DFT results

Compound & System & Method & Remark & Optical (+1 → 0) transition level above the monolayer WS$_2$ VBM [eV] & Lattice relaxation energy following the vertical +1 → 0 transition [eV] & Optical (0 → +1) transition level above the monolayer WS$_2$ VBM [eV] & Lattice relaxation energy following the vertical 0 → +1 transition [eV] & Configuration coordinate displacement ΔQ for the +1/0 transition [amu^½ Å] \\
\hline
missing W atom near the interface between an amorphous HfO$_2$ overlayer and monolayer WS$_2$ & 3.1 Å into the monolayer WS2 from interface 2, at a site bonded to 6 S & HSE06+D3(BJ) & one site in one model; a metastable level; the carrier is trapped on other atoms nearby; not converged with the cell's size; this method missed its lab check; includes rebonding & 1.35 & 0.64 & -0.33 & 1.03 & 13.5 \\